ordered Mg0.75Zn0.25Se (space group I-42m, #121) was studied in DFT-r2SCAN, where its elastic shear modulus equals 20 GPa and its elastic modulus equals 53 GPa.
Sr2ZnSbP (space group Cmc21, #36) was studied in DFT-r2SCAN, where its elastic shear modulus equals 28 GPa and its elastic modulus equals 69 GPa.
Within a fit to the RPA's screening (on r2SCAN's bands), ScInTe3 (space group Pnma, #62) is found to have a reciprocal screening length of 1.16 Å⁻¹.
ordered In0.5Ga0.5N (space group Pmc21, #26) was studied in DFT-HSE06, where its net spin moment equals 0.00 μB per atom.